ceria (cerium(IV) oxide) [Fm3̄m], interstitial Na by DFT-HSE06 (remark: this charge state isn't settled) => minimum Na–O interatomic distance in charge state +1 2.35 Å, minimum Na–O interatomic distance in charge state 0 2.37 Å
first transition state in the aqueous cleavage of the Si-O bond of Si(OSiH3)2(CH3)-OSiH3 (a cluster model of a low-k organosilicate) by water (helped by H2SO4), 3 further explicit waters, etchant at 1 mol/L, its parts already together, associative path; at this point: Si-O forms and 2 H transfers by ωB97M-V/SMD//B3LYP-D4 => Wiberg bond index (WBI) for the Si-O bond to the departing group 0.43, IAO charge on the central Si atom 1.76 e, IAO atomic charge on the departing O atom -0.89 e, Wiberg bond index of the forming Si–O bond 0.39
the reaction MoO2(HBr)(NH)* → MoO2(NH)* + HBr* on Mo/N-terminated β-Mo2N(001) by RPBE//rev-vdW-DF2 (remark: this method puts whole depositions too far uphill) => ΔE of reaction with adsorbates at infinite separation -0.04 eV
complexation reaction [Zr(C₃H₂O₄)(OH)₂(H₂O)₃] + C₃H₄O₄ ⇌ [Zr(C₃H₂O₄)₂(H₂O)₄] + H₂O in aqueous medium, ligand, in any protonation state: malonate by ωB97M-V/SMD//B3LYP-D4 with no outer waters (remark: not checked against measurements, and ωB97M-V/SMD's mean absolute error on binding constants is 8.1 log units) => decimal logarithm of the equilibrium constant K at 25 °C 5.3, standard-state reaction Gibbs free energy (25 °C) -30.3 kJ mol⁻¹
the gas-phase ion-pair formation e⁻ + BrF4 → BrF3⁺ + F⁻ + e⁻ by ωB97M-V//ωB97X-D3(BJ) (remark: not checked against measurements) => thermodynamic threshold (T = 0 K) 9.73 eV
a-WO₃ with 4.1 OH/nm² (W native oxide model), reaction MoOF4 → MoOF3* + F*, 1.46 nm² supercell by r2SCAN+rVV10 (remark: one patch of a glass that a learned potential made; other bonds change too) => length of the new Mo-O bond in the product 1.73 Å, length of the new F-W bond in the product 1.87 Å
khatyrkite (copper dialuminide), Ir at the Al position by DFT-PBEsol (remark: not checked against measurements) => defect relaxation volume -5.6 Å³, slope of the defect formation energy versus biaxial strain in the (001) plane (tensile positive) -31 meV/%, strain coefficient of the formation energy for uniaxial stress along [100], tension positive -10 meV/%
gas-phase dissociative attachment (e + CuF(NH₂) → NH₂⁻ + CuF) by r2SCAN-D4//ωB97X-D3(BJ) (remark: not checked against measurements; the double hybrid and the other functionals disagree) => thermodynamic threshold (T = 0 K) 2.56 eV
the gas-phase dissociative electron attachment e⁻ + RhF(OH) → RhF⁻ + OH by B2GP-PLYP-D3(BJ)//ωB97X-D3(BJ) (remark: not checked against measurements; a ground state's spin is unsure) => thermodynamic threshold (T = 0 K) 2.13 eV
alpha-gallium(III) nitride, vacancy–As defect pair (Vac_Ga–As_N), charge -2, spin 1/2, about Cs symmetry, nucleus: Ga with 4 N at 1.87 to 2.00 Å, 3.93 Å from the atom with the most spin, mean of 2 alike by DFT-HSE06 => CQ(⁶⁹Ga) -26.0 MHz, asymmetry parameter of the electric-field-gradient (EFG) tensor 0.39, atomic spin population (Voronoi partitioning) 0.002 electrons, Ns↑ − Ns↓ in the atom's PAW sphere -0.001 electrons, d-orbital spin population in the atom's PAW sphere 0.002 electrons
gas-phase reaction Si(NHtBu)4 → Si(NHtBu)3 + NHtBu by PBE0-D3(BJ) => length of the Si-N bond to the dissociating ligand before dissociation 1.717 Å, total Wiberg-Mayer bond order to the dissociating ligand 0.83, reciprocal of the compliance constant of the bond that breaks 415 N/m, Q_Bader(L), L = leaving ligand, reactant geometry -0.79 e, De to unrelaxed fragments 450 kJ mol⁻¹
gaseous SbO2⁻, singlet, anion of: antimony dioxide by ωB97X-D3(BJ) => net Hirshfeld charge on the Sb atom 0.19 e, partial charge per O atom (Hirshfeld) -0.60 e
the reaction Co(iPr-amd)2(g) + AlH3(N(CH3)3)(g) → CoAl(s) + 2 CH3CN(g) + 6 C2H4(g) + 3 HCN(g) + 13/2 H2(g), iPr-amd: N,N'-diisopropylacetamidinate by RPBE//rev-vdW-DF2 (remark: this method missed its lab check, putting depositions too far uphill) => reaction energy from total electronic energies 8.20 eV, reaction free energy at 200 °C with each gas at 1 bar -4.83 eV, reaction free energy at 300 °C with each gas at 1 bar -7.13 eV, reaction free energy at 400 °C with each gas at 1 bar -9.43 eV
single gas-phase pair of neutral Ga and Nb atoms, lowest-energy state found, zero impact parameter, as a function of c.m. collision energy by scalar-relativistic Hartree-Fock (remark: not checked against measurements) => r_min at 1000 eV 0.613 Å, r_min at 3000 eV 0.4344 Å
aqueous cleavage of the Si-O bond of Si(OH)2-O in the ring Si(OH)2O(Si(OH)2O) (a cluster model of strained SiO2) by H3PO4, associative pathway, 3 additional explicit waters, etchant concentration 1 mol/L by ωB97M-V/C-PCM//B3LYP-D4 (remark: this method missed its lab check) => ΔG‡ at 25 °C (maximum rise in G from the reactants or any prior minimum) 18.4 kJ mol⁻¹, log10 of the per-bond transition state theory rate in s⁻¹ at 25 °C in 1 M etchant 9.6
D024 ZrPd₃, r2SCAN-optimized geometry by DFT-HSE06 => ballistic-limit conductance per cross-sectional area, current crossing the (0001) plane 0.288 ×10¹⁵ S/m², ballistic-limit conductance per cross-sectional area, current crossing the (101̄0) plane 0.202 ×10¹⁵ S/m², ballistic-limit conductance per cross-sectional area, current crossing the (112̄0) plane 0.200 ×10¹⁵ S/m², ballistic-limit conductance per cross-sectional area, current crossing the (101̄1) plane 0.212 ×10¹⁵ S/m²